[DFT (r2SCAN)] Y₂CoNiGe₄ (No. 38): modulus of rigidity = 45.2 GPa, Young's modulus (Y) = 120 GPa, ν = 0.32, theoretical density = 6.93 g/cm^3, modulus of hydrostatic compression = 112 GPa, universal anisotropic index = 0.22